Calculated properties

Within LAK ΔSCF on r2SCAN geometries, an In atom (with a share of the trapped electrons; neighbours O at 2.13, 2.21, 2.28 and 2.43 Å; H at 2.22 Å; nearest metal In at 2.73 Å; 1.96 Å from the defect) at an O vacancy holding one H (charge -1; as H on metal; the missing O was bonded to 3 In and 1 Ga; nearest metals In at 2.0 Å, Ga at 2.1 Å, In at 2.2 Å, In at 2.2 Å and Zn at 3.3 Å) in a-InGaZnO (In:Ga:Zn = 3:1:2) (remark: not checked against measurements; a learned potential made the glass; it may ionize in a larger cell; metals trap two of the electrons, and in HSE06 such forms are almost never as stable as charge +1; without the cell's charged background, about 0.2 eV higher per unit of positive charge) is found to have a core-level In 3d binding-energy shift (relative to its element's mean in the defect-free film) of -0.49 eV.

Within r2SCAN ΔSCF on HSE06 geometries, an In atom (bonded to 5 O at 2.09 to 2.36 Å and 1 H at 2.12 Å; bonded to the added H; 0.4 Å into the amorphous InGaZnO4 from the interface) at an O vacancy with added H (charge +1; 1.0 Å into the amorphous InGaZnO4 from the interface) in a stack of SiO₂ on InGaZnO₄ (both amorphous, model 2) (remark: atoms' shifts narrowly missed their lab check; one small model of the interface; includes a wider rearrangement of the stack) is found to have a core-level In 3d binding-energy shift (relative to the mean line inside the amorphous InGaZnO4 without the defect) of 0.97 eV.

Within LAK ΔSCF on r2SCAN geometries, an In atom (with a share of the trapped electrons; neighbours O at 2.17, 2.20, 2.23, 2.24 and 2.24 Å; nearest metal Zn at 3.17 Å; 2.1 Å from the defect) at an O vacancy (charge 0; the missing O was bonded to 2 In and 2 Zn; nearest metals Zn at 1.7 Å, In at 2.1 Å, In at 2.1 Å, Zn at 2.7 Å and Zn at 3.3 Å) in amorphous indium-zinc oxide (1:2 In:Zn) (remark: not checked against measurements; a learned potential made the glass; it may ionize in a larger cell) is found to have a core-level In 3d binding-energy shift (relative to its element's mean in the defect-free film) of -0.08 eV.

Within LAK ΔSCF on r2SCAN geometries, an In atom (neighbours O at 2.10, 2.13, 2.16, 2.16, 2.22 and 2.54 Å; nearest metal In at 3.13 Å; 2.95 Å from the defect) at interstitial H (charge +1; as a hydroxyl; nearest metals In at 2.6 Å, Zn at 2.6 Å, In at 2.7 Å, In at 2.7 Å and In at 3.0 Å) in amorphous indium-zinc oxide (2:1 In:Zn) (remark: not checked against measurements; a learned potential made the glass; includes a lasting rearrangement of the glass; without the cell's charged background, about 0.2 eV higher per unit of positive charge) is found to have a core-level In 3d binding-energy shift (relative to its element's mean in the defect-free film) of -0.03 eV.

The nearest metal to an H on metal at an O vacancy holding one H (charge +1) in amorphous In₂O₃ was studied in r2SCAN ΔSCF (remark: not checked against measurements; a learned potential made the glass; without the cell's charged background, about 0.2 eV higher per unit of positive charge; some sites include a lasting rearrangement of the glass), where its core-level In 3d binding-energy shift (relative to its element's mean in the defect-free film, mean over 21 sites where that is In) equals 0.21 eV, its core-level In 3d binding-energy shift (relative to its element's mean in the defect-free film, lowest of 21 sites where that is In) equals -0.16 eV, its core-level In 3d binding-energy shift (relative to its element's mean in the defect-free film, highest of 21 sites where that is In) equals 0.65 eV, its core-level In 3d binding-energy shift (relative to its element's mean in the defect-free film, mean over the 8 sites where it's bonded to 4 O and 1 H) equals 0.31 eV and its core-level In 3d binding-energy shift (relative to its element's mean in the defect-free film, mean over the 13 sites where it's bonded to 5 O and 1 H) equals 0.15 eV.